amorphous InGaZnO4 (cooled at 3 K/ps), In atom (neighbours O at 2.12, 2.13, 2.16, 2.18 and 2.23 Å; nearest metal Zn at 2.90 Å; 4.95 Å from the defect) at an O vacancy (charge +1; the missing O was bonded to 1 In, 1 Ga and 1 Zn; nearest metals Ga at 1.9 Å, In at 2.1 Å, Zn at 2.2 Å, Ga at 3.6 Å and Ga at 3.7 Å); HSE06 on r2SCAN geometries (remark: a learned potential made the glass; this form is never the stable one in HSE06); s-projected atomic spin population (PAW sphere): 0.004 electrons; p-orbital spin population in the atom's PAW sphere: 0.002 electrons; d-projected spin population within the atomic PAW sphere: 0.000 electrons